Simulation summary

DFT-r2SCAN run on MgNi3B (space group Pm-3m) finished: field gradient Vzz (Mg) = 0.00 ×10²¹ V/m², field gradient Vzz (Ni) = 1.79 ×10²¹ V/m², field gradient's asymmetry (Ni) = 0.00, quadrupole coupling size (Ni) = 7.00 MHz, highest NQR line (Ni) = 3.50 MHz, field gradient Vzz (B) = 0.00 ×10²¹ V/m²
DFT-r2SCAN run on Ca2IrCuN (space group P4/mmm) finished: states at the Fermi level = 0.37 per eV per atom
DFT-r2SCAN run on MgRh2B2 (space group Fddd) finished: absorption of a small sphere in water (400 to 700 nm) = 14 μm²/μm³, absorption of a small sphere in water (700 to 1350 nm) = 5.6 μm²/μm³
r²SCAN + SOC run on C26H24N2O6 (space group P-1) finished: valence spin splitting = 0.00 meV, valence spin splitting coefficient α = 0.00 eV Å, conduction spin splitting = 0.00 meV, conduction spin splitting coefficient α = 0.00 eV Å
DFT-r2SCAN run on Na2ScInSe4 (space group P2/m) finished: formation energy = -1.41 eV per atom
r²SCAN+rVV10 run on SrTeO3 (space group R-3) finished: distance to the next valence band = 0.87 eV
DFT-r2SCAN run on Sc3IrZn3Ge2 (space group P-62m) finished: interband ε2 (0.5 eV) = 26, interband ε2 (0.75 eV) = 38, interband ε2 (1 eV) = 32, interband ε2 (1.25 eV) = 28, interband ε2 (1.5 eV) = 20, interband ε2 (2 eV) = 19
r²SCAN+rVV10 run on AgCd5Cl12 (space group C2/m) finished: nearest neighbours (Ag–Cl) = 2.50 Å, nearest neighbours (Cd–Cl) = 2.57 Å
r²SCAN+rVV10 shifted to the HSE06 gap run on C6H4Cl2CoN2 (space group Pnma) finished: onset of direct absorption at 1 per μm = 3.85 eV, calculated onset above band gap = 0.26 eV, onset of direct absorption at 10 per μm = 5.58 eV, direct absorption at 589 nm = 0.00 per μm, efficiency of an ideal solar cell 0.5 μm thick by direct absorption = 0.1 %
r²SCAN+rVV10 shifted to the HSE06 gap run on CsPuCl6 (space group C2/m) finished: refractive index at long wavelengths = 1.87, electronic permittivity = 3.50, refractive index at 589 nm = 2.00, birefringence at long wavelengths = 0.009, birefringence at 589 nm = 0.030, onset of direct absorption at 1 per μm = 2.37 eV
r²SCAN+U run on Co3Cr3Sb2O16 (space group P1) finished: formation energy = -1.50 eV per atom
DFT-r2SCAN run on Zr5GaSb2 (space group I4/mcm) finished: wavelength (dip in reflectance) = 410 nm, reflectance (dip in reflectance) = 38 %
r²SCAN+rVV10 run on Sr2AuAs2 (space group C2/m) finished: interband ε2 (3 eV) = 12, interband ε2 (5 eV) = 6.7
DFT-r2SCAN run on HfRhAu (space group I4mm) finished: mean interband ε2 from 800 to 2500 nm = 25
r²SCAN shifted to the HSE06 gap run on Li2HgGeO4 (space group I-42m) finished: calculated onset above band gap = 0.57 eV, onset of direct absorption at 10 per μm = 3.73 eV, direct absorption at 589 nm = 0.00 per μm, efficiency of an ideal solar cell 0.5 μm thick by direct absorption = 2.6 %
r²SCAN+rVV10 run on Hg2AsBr (space group Pmma) finished: electrons per atom (filled shells, Br 4p) = 5.7, band centre from the valence band top (filled shells, Br 4p) = -1.79 eV
r²SCAN+U run on BaLaCr2O8 (space group C2) finished: formation energy = -2.53 eV per atom
DFT-r2SCAN run on VMo3 (space group Immm) finished: elastic constant (C11) = 470 GPa, elastic constant (C12) = 152 GPa, elastic constant (C13) = 148 GPa, elastic constant (C22) = 397 GPa, elastic constant (C23) = 222 GPa, elastic constant (C33) = 394 GPa
DFT-r2SCAN run on Co3Ni2Rh2 (space group C2/m) finished: mean Bader basin volume (Co) = 10.5 Å³, mean Bader basin volume (Ni) = 10.7 Å³, mean Bader basin volume (Rh) = 14.8 Å³
DFT-r2SCAN run on K2CO3 (space group P63/mmc) finished: mean Bader charge (K) = 0.87 e, mean Bader charge (C) = 2.32 e, mean Bader charge (O) = -1.35 e
DFT-r2SCAN run on V2Pd13 (space group P-1) finished: elastic constant (C44) = 87.2 GPa, elastic constant (C55) = 69.7 GPa, elastic constant (C66) = 64.9 GPa, elastic constant (C14) = -10.2 GPa, elastic constant (C15) = 20.0 GPa, elastic constant (C16) = 18.1 GPa
DFT-r2SCAN run on fcc Fe23B6 finished: field gradient Vzz (B) = 0.40 ×10²¹ V/m², field gradient's asymmetry (B) = 0.00, quadrupole coupling size (B) = 0.389 MHz, highest NQR line (B) = 0.195 MHz
r²SCAN+rVV10 run on C16H20CuN4O6 (space group P-1) finished: magnetisation = 0.028 T
r²SCAN+U run on magnesium cobalt pyrophosphate (space group P-1) finished: mean field temperature = 7.5 K, Curie Weiss temperature = -4.3 K
DFT-r2SCAN run on Ta2ZnC (space group P63/mmc) finished: shear modulus = 110 GPa, Young's modulus = 277 GPa, Poisson ratio = 0.26, density = 12.8 g/cm³, hydrostatic bulk modulus = 194 GPa, universal anisotropy index = 0.14
DFT-r2SCAN run on SrMnS2 (space group P21/c) finished: net magnetic moment = 0.00 μB per atom
DFT-r2SCAN run on SrAgAs (space group P63/mmc) finished: electron density of states mass = 0.039 m_e, effective density of conduction states at 300 K = 2e+17 per cm³, distance to the next conduction band = 0.58 eV, hole mass = 0.18 m_e, hole density of states mass = 0.34 m_e, effective density of valence states at 300 K = 5.1e+18 per cm³
DFT-r2SCAN run on Sc2NiIrGa4 (space group Amm2) finished: colour CIELAB (L*) = 76, colour CIELAB (a*) = 2, colour CIELAB (b*) = 5, colour CIELAB (C*) = 5
DFT-r2SCAN run on Fr2BaAm2O7 (space group I4/mmm) finished: energy above hull = 0.0 meV/atom, density = 8.53 g/cm³, formation energy with spin-orbit coupling = -2.610 eV/atom
r²SCAN+U+rVV10 shifted to the HSE06 gap run on CrF3·2H2O (space group P21/c) finished: refractive index at 589 nm (at 37° from a) = 1.51, refractive index at 589 nm (along b) = 1.56, refractive index at 589 nm (at 19° from c) = 1.57
DFT-r2SCAN run on CuAlGe (space group F-43m) finished: formation energy = -0.07 eV per atom
DFT-r2SCAN run on Ag2GeS3 (space group Imm2) finished: bulk modulus = 58 GPa